Simulation summary

- orthorhombic Ti3VSi8 [Amm2], -2.4% biaxial strain in (001), no Poisson relaxation: r2SCAN meta-GGA electronic density of states near the Fermi level (within about 0.4 eV) 0.318 states/eV per atom, total energy per atom referenced to zero strain 22.71 meV atom⁻¹, mean biaxial stress (tension positive) -11.54 GPa
- HfTiTa2Si8 [Pm], -3.6% biaxial strain in the (001) plane, other dimensions held: r2SCAN meta-GGA electronic density of states near the Fermi level (within about 0.4 eV) 0.355 states/eV per atom, total energy per atom referenced to zero strain 57.58 meV atom⁻¹, mean biaxial stress (tension positive) -18.64 GPa
- klockmannite CuSe [P63/mmc], +0.8% uniaxial strain along [0001]: MS2 electronic density of states near the Fermi level (within about 0.4 eV) 0.332 states/eV per atom
- FeB-type titanium monosilicide [Pnma]: WC electronic density of states near the Fermi level (within about 0.4 eV) 0.400 states/eV per atom
- Sn3Si3C4Ge2 [P3m1]: rev-vdW-DF2 electronic density of states near the Fermi level (within about 0.4 eV) 0.292 states/eV per atom
- trigonal Ti2SSe2Te [P-3m1]: DFT (PBEsol) electronic density of states near the Fermi level (within about 0.4 eV) 0.606 states/eV per atom
- trigonal TaNbMo2C2 [P3m1], P3m1-type order, 10% pairs of dissimilar atoms: AM05 electronic density of states near the Fermi level (within about 0.4 eV) 0.410 states/eV per atom
- monoclinic TaW3S8 [Cm], -1% (100) biaxial strain: DFT (PBE) (remark: doubtful) electronic density of states near the Fermi level (within about 0.4 eV) 0.235 states/eV per atom
- monoclinic RuCo2NiSi8 [Cm], +1.5% shear deformation between [010] and [001]: DFT (PBE) electronic density of states near the Fermi level (within about 0.4 eV) 0.365 states/eV per atom, total energy per atom referenced to zero strain 0.623 meV atom⁻¹, shearing stress (τ) 0.950 GPa
- orthorhombic TiMoP [Pmn21], +1.2% (001) biaxial strain: optB86b-vdW electronic density of states near the Fermi level (within about 0.4 eV) 0.588 states/eV per atom
- tetragonal La3BiAl2O9 [P4/mmm]: DFT (PBEsol) (remark: doubtful) electronic density of states near the Fermi level (within about 0.4 eV) 0.259 states/eV per atom
- hexagonal Th5Sb3 [P63/mcm], lattice fixed to that of Th5Bi3: r²SCAN+D3(BJ)+SOC electronic density of states near the Fermi level (within about 0.4 eV) 0.976 states/eV per atom
- trigonal TiTaNb4N6 [P3m1], +6.75% shear deformation between [0001] and [1-100]: rev-vdW-DF2 electronic density of states near the Fermi level (within about 0.4 eV) 0.282 states/eV per atom
- orthorhombic In4B4As3Bi5 [Pmm2]: PBE+D3 electronic density of states near the Fermi level (within about 0.4 eV) 0.376 states/eV per atom
- tetragonal Ba2YCu3O8 [P4/mmm], -1% (001) biaxial strain: DFT (PBEsol) electronic density of states near the Fermi level (within about 0.4 eV) 0.511 states/eV per atom, total energy per atom referenced to zero strain 2.923 meV atom⁻¹, mean biaxial stress (tension positive) -3.587 GPa
- tetragonal Li3Co4O4F3 [I4/mmm], +2% (001) biaxial strain: DFT-LDA electronic density of states near the Fermi level (within about 0.4 eV) 0.801 states/eV per atom, spin polarization P close to the Fermi level -78.00 %, highest spin moment of any atom 2.572 μ_B
- NbVO4 [Cmmm]: DFT (PBE) (remark: not the ground state; doubtful) electronic density of states near the Fermi level (within about 0.4 eV) 0.668 states/eV per atom
- tetragonal B7N6Sb [I-4m2]: revTPSS electronic density of states near the Fermi level (within about 0.4 eV) 0.077 states/eV per atom
- Ga5AlN4P2 [P3m1], -4.5% biaxial strain in the (0001) plane, other dimensions held: PBE+D4 electronic density of states near the Fermi level (within about 0.4 eV) 0.097 states/eV per atom
- CrNb3S6 [P6322], +1.5% biaxial strain in the (10-10) plane: r2SCAN meta-GGA electronic density of states near the Fermi level (within about 0.4 eV) 0.166 states/eV per atom, spin polarization P close to the Fermi level 76.00 %, highest spin moment of any atom 2.740 μ_B
- trigonal VReS3Se [P3m1]: DFT-LDA electronic density of states near the Fermi level (within about 0.4 eV) 0.730 states/eV per atom, highest spin moment of any atom 0.001 μ_B
- hexagonal Zr2Ru2AsP [P-6]: DFT-LDA electronic density of states near the Fermi level (within about 0.4 eV) 0.500 states/eV per atom
- NbV3O8 [Cmmm], +6.75% shear strain between [001] and [100]: DFT-LDA electronic density of states near the Fermi level (within about 0.4 eV) 0.518 states/eV per atom, spin polarization P close to the Fermi level 70.47 %, highest spin moment of any atom 1.020 μ_B
- RbAg4In6 [P-6m2], at 8 GPa: r2SCAN meta-GGA electronic density of states near the Fermi level (within about 0.4 eV) 0.283 states/eV per atom
- monoclinic TaNb2C3 [C2/m], Immm atomic arrangement: PBEsol+SOC electronic density of states near the Fermi level (within about 0.4 eV) 0.357 states/eV per atom
- hexagonal VWN2 [P-6m2]: r2SCAN meta-GGA electronic density of states near the Fermi level (within about 0.4 eV) 0.345 states/eV per atom
- trigonal TaReS2Se2 [P3m1]: DFT-LDA electronic density of states near the Fermi level (within about 0.4 eV) 0.652 states/eV per atom, highest spin moment of any atom 0.001 μ_B
- V2Al5 [P4/mbm], +0.5% biaxial strain in the (001) plane: rev-vdW-DF2 electronic density of states near the Fermi level (within about 0.4 eV) 0.593 states/eV per atom
- LiNiI4, two-dimensional crystal: DFT-LDA electronic density of states near the Fermi level (within about 0.4 eV) 0.809 states/eV per atom
- orthorhombic TaCuAl [Amm2]: AM05 electronic density of states near the Fermi level (within about 0.4 eV) 0.575 states/eV per atom
- W2Ni3Si Laves phase: r²SCAN+rVV10 electronic density of states near the Fermi level (within about 0.4 eV) 0.842 states/eV per atom
- monoclinic Pt7PdGeSi7 [Pm], +1.5% uniaxial deformation along [001]: rSCAN electronic density of states near the Fermi level (within about 0.4 eV) 0.266 states/eV per atom